ZrSn3S4Te4 (space group C2, no. 5)
functional: MACE-MPA-0 (machine-learned potential)
remark: without LO-TO splitting
maximum zone-center phonon frequency (no LO-TO splitting): 293 cm⁻¹

YRh2B2C (space group I4/mmm, no. 139)
functional: r²SCAN
remark: without LO-TO splitting
maximum zone-center phonon frequency (no LO-TO splitting): 1270 cm⁻¹